Computed values

| Compound | Space group | System | Functional | Result | lab value |
|---|---|---|---|---|---|
| MgNi4S6 | R-3 | - | PBEsol | mean atomic volume 14.2 A^3/atom | - |
| fluorite-type CoSi$_{2}$ | - | Pt substituting for Co ($\mathrm{Pt_{Co}}$), substituted fraction x = 1/8 | vdW-DF-cx | electronic density of states near the Fermi level (within about 0.4 eV) 0.321 states/eV per atom | - |
| Sb2OTe2 | C2/m | - | PBE+D3(BJ) | average layer-to-layer distance 5.657 angstrom | - |
| CoCuSi4 | R-3m | (11-20) surface, 5.8 Å film | PET-OMat-S (machine-learned potential) | surface energy γ 1.21 J/m2 | - |
| (0001) α-quartz SiO$_{2}$ surface | P3$_{1}$21, No. 152 | film thickness 5.4 Å | HSE06@PBE | computed band gap 5.42 eV | bulk SiO2 (quartz, P3121): band gap = 9.0 eV (approximate) |
| MgGeO3 | C2/m | (100) surface, 16.0 Å film | PBEsol | surface energy γ 0.94 J/m2 | - |
| (100) CoPdGe$_{2}$ surface | Pmn2$_{1}$, No. 31 | film thickness 8.5 Å | PBEsol | ⟨d$_{NN}$⟩ 2.342 angstrom; slab thickness d between the centres of the outermost atoms 6.742 angstrom; shortest interatomic distance d$_{min}$ 2.260 angstrom | - |
| Mn2Fe3 | C2/m | - | LDA | computed band gap 0.00 eV | - |